α-cristobalite SiO2(101) with 4.9 single silanols per nm², band of the O-H stretch of weakly hydrogen-bonded OH bonded to Si (the 2nd highest in wavenumber of 3 such; one mode per cell) at the reacting site after the step O-H* + HfI4 → O-HfI3* + HI, 1.6 nm² cell by r2SCAN+rVV10 (remark: not checked against measurements; the product may have lower forms) → infrared intensity I_⊥ (per cell, field perpendicular to the surface plane) 130 km/mol
Si(001)-2×1 surface without adsorbates, band of the bend of SnH bonded to three Si (2 modes per cell) at the reacting site after the step AsH3(g) → AsH2* + H* (at the two atoms of one dimer (bare Si and bare Sn)), 2.4 nm² per periodic cell by DFT-PBEsol (remark: not checked against measurements; the product may have lower forms) → infrared intensity I_⊥ (per cell, field perpendicular to the surface plane) 0.3 km/mol
amorphous InGaZnO4 with a surface OH density of 6.9 nm⁻², band of the Ga-O stretch of OH bonded to Ga (one mode per cell) at the reacting site after the step O-H* + O-ZnEt* → (O)2Zn* + C2H6 (earlier: ZnEt2 binds at O-H and loses Et as C2H6), 1.2 nm² per periodic cell by DFT-PBEsol (remark: not checked against measurements; one small patch, and a learned potential made the glass; the product may have lower forms) → infrared intensity I_⊥ (per cell, field perpendicular to the surface plane) 1.4 km/mol
(0001)-oriented β-Si3N4 with 6.0 OH and 6.0 NH surface species per nm², band of the N-H stretch of hydrogen-bonded NH bonded to two Si (one mode per cell) at the reacting site after the step O-H* + HfCl4 → O-HfCl3* + HCl, 1.5 nm² per periodic cell by DFT-PBEsol (remark: not checked against measurements; the product may have lower forms) → infrared intensity I_⊥ (per cell, field perpendicular to the surface plane) 21 km/mol
bare Mo(110), band of the in-plane vibration of H bonded to three Mo (mixed with the up-and-down vibration of H bonded to three Mo; the higher in wavenumber of 2 such; one mode per cell) at the reacting site after the step NMe2* → MeN=CH2* + H* (earlier: NMe2 is adsorbed alone), 1.1 nm² cell by rev-vdW-DF2 (remark: not checked against measurements; the product may have lower forms) → infrared intensity I_⊥ (per cell, field perpendicular to the surface plane) 0.3 km/mol
hydroxylated (001) surface of monoclinic HfO2 with 7.6 bridging OH groups per nm², band of the O-H stretch of OH bonded to two Hf (4 modes per cell), 1.1 nm² per periodic cell by r2SCAN+rVV10 (remark: not checked against measurements) → infrared intensity I_⊥ (per cell, field perpendicular to the surface plane) 44 km/mol